Crystal, Symmetry, Functional, Remark, Average DOS within approximately ±0.2 eV of the Fermi level [states/eV per atom]
TaNb₂N₃ (tantalum niobium nitride), "P6̄m2, hexagonal", LDA, doubtful, 0.092